Simulation summary

Hf on Ga's site near the interface of amorphous Al2O3 on β-Ga2O3(-201), 2.3 Å into the β-Ga2O3 from interface 1; HISS (remark: one site in one model; shallow levels aren't counted); stable charge across the gap of β-Ga2O3: 1 e
an O vacancy with added 2 F near the interface of amorphous SiO2 on β-Ga2O3(-201), 1.0 Å into the β-Ga2O3 from interface 1; DFT-r2SCAN (remark: one site in one model; shallow levels aren't counted); stable charge across the gap of β-Ga2O3: 0.00 e